When CoGa3 (P42/mnm) (temperature: 300) is calculated with scattering in proportion to the density of states in r2SCAN with spin-orbit coupling, the Seebeck coefficient S at 300 K and zero doping for a scattering rate proportional to the density of states is -19 μV K⁻¹.